Simulation summary

Compound, Space group, Method, Remark, me* [m₀]
Na2ZnPbSeS3, Cm, r²SCAN, -, 0.23
KSrIrH6, F-43m, mBEEF, -, 0.64
MgHgZn2Se4, P3m1, GLLB-SC, -, 0.11
Ra3CaO4, Cmmm, optPBE-vdW, -, 0.54
Sr2CdPbS4, P2/m, r²SCAN, -, 0.29
CsRbCa2P2, P4mm, LDA, -, 0.27
MgCuAgSiSe4, I-4, GGA-PBEsol, -, 0.11
B7N4P3, I-4m2, GFN1-xTB (tight binding), doubtful, 2.03
CsGaBr3, P-1, GGA-PBEsol, -, 0.72
Al4ZrTiO10, Amm2, r²SCAN, doubtful, 3.90
LiCd2AlSe4, I-42m, r²SCAN, -, 0.18
Fr2RbBiH5F, I4mm, GGA-PBEsol, -, 0.47
Cs2Hg3Pb2S8, P-1, HSE12s, -, 0.46
BaSrI2Br2, Pmn2_1, r²SCAN, -, 0.52
Ag2ZnCl4, I-42m, GFN1-xTB (tight binding), -, 0.85
AuSiAs, R3m, PBEsol+D3, -, 0.14
Li2BiAsO6, C2, sX-LDA, -, 0.49
ScClIBr, C2, vdW-DF3-opt1, doubtful, 1.43
Be2ZnCdTe4, Pm, GGA-PBEsol, -, 0.39
ZrGeO4, Cmmm, LDA, -, 0.38
Pb4CdHgS4Se2, P1, r²SCAN, -, 0.25
CsAuC2, P4_2/mmc, r²SCAN, -, 0.36
KRb3Sr4Bi2As2, Imm2, optPBE-vdW, -, 0.18
K3LiO2, Pn-3m, rMGGAC, -, 0.48
zinc tantalate, C2/m, AM05, -, 0.89
Hf3SSe5, R3, M11-L, -, 0.63
Al3PAs2, P63mc, r²SCAN, -, 0.35
K3RbAu2P2, Pm, WC, -, 0.28
CsRbMg2P2, P4mm, GGA-PBEsol, -, 0.40
Ga2AlAsSe3, Cm, GGA-PBEsol, -, 0.10
magnesium selenate, I-4, TASK, -, 0.99
CaMgW2O8, I-4, GGA-PBEsol, doubtful, 2.45